DFT results

| Crystal | Space group | Case | expt. | Method | Remark | Result |
|---|---|---|---|---|---|---|
| TaIr2Cu | I4/mmm | +1.6% biaxial strain in the (001) plane | - | PET-MAD-S 1.6 (machine-learned potential) | - | lowest Γ-point phonon frequency excluding acoustic modes (imaginary reported as negative) 132.9 cm^-1 |
| Lu3 O12 W1 Y3 | R3 | - | - | BEEF-vdW | - | ΔE_f -3.40 eV atom⁻¹ |
| Ag2 Cl6 Zr1 | R-3 | - | - | PBEsol | doubtful | average electron effective mass 1.42 m0 |
| Ru3 V5 | Cmmm | - | - | HSE06 | - | calculated energy band gap 0.00 eV |
| Ni6In2N | Fm-3m | - | - | PBEsol | - | ΔE_f -0.16 eV atom⁻¹ |
| Al4 O10 Ti1 Zr1 | Amm2 | - | - | PBEsol | - | hole conductivity effective mass (directional harmonic mean) 1.084 m0; Hill shear modulus 87.78 GPa; Hill Young's modulus E_H 226.7 GPa; Hill-averaged Poisson ratio 0.291; longitudinal sound velocity v_l (polycrystalline) 8.663 km s⁻¹ |
| L12 FePt3 | Pm-3m | +1.5% uniaxial strain along [110] | unstrained FePt3 (Pm-3m): ordered moment 3.3 μB (for Fe) | AM05 | not the ground state | DOS near E_F (about ±0.2 eV) 1.223 states/eV per atom; mean magnitude of the group velocity on the Fermi surface 2.911 10⁵ m/s; spin polarization near the Fermi level -44.24 %; maximum site-projected spin moment 3.235 μ_B |
| Cd1 Sb1 Te1 Tl1 | R3m | - | - | LDA | - | DOS near E_F (about ±0.2 eV) 0.037 states/eV per atom |